Computed values

Compound	Symmetry	Functional	Magnetic moment per atom [μB/atom]
PbAlF7	Cmme	r2SCAN+rVV10	0.00